First-principles data

With TM, we obtain for K2NbRuO6 (Fm-3m) an enthalpy of formation of -1.95 eV per atom.